Ta3Mo4 [R-3m], (0001) surface, 13.0 Å film; N12; mean density of states in a window of roughly ±0.2 eV centred on EF 0.773 states/eV per atom
Mg2AgGaSe4 [I-42m], (100) surface, 11.9 Å film; HSE06 hybrid DFT; calculated Eg (direct) 2.020 eV
monoclinic CdZn5S5Se [Cm], neutral S monovacancy (site 4 of 5), 36-atom cell; ωB97X; calculated widest gap in the density of states around EF 6.656 eV; calculated energy gap between occupied and unoccupied states 6.656 eV
D022 TiAl3; HSE06 hybrid DFT; mean density of states in a window of roughly ±0.4 eV centred on EF 0.350 states/eV per atom
tetragonal Sr4BiP2 [I-42d], Sn incorporated on the Bi sublattice, 25% Sn; r2SCAN meta-GGA; a-axis lattice constant 9.626 angstrom; c 9.488 angstrom; mean distance between the dopant and its 8 nearest neighbours 3.455 angstrom; per-atom volume change ΔV/V0 -0.219 %
(0 1 0)-oriented monoclinic Sr2ZnNAs surface [P21/m], 6.0 Å film; MS-PBEl; ionization potential (IP) 3.5 eV
Rb2CuAuCl2Br4 [I4/mmm], (100) surface, 7.4 Å film; DFT (PBEsol); calculated energy band gap 1.1 eV
trigonal NbMo2Se2Te4 [P3m1]; HSE06 hybrid DFT; mean density of states in a window of roughly ±0.4 eV centred on EF 0.423 states/eV per atom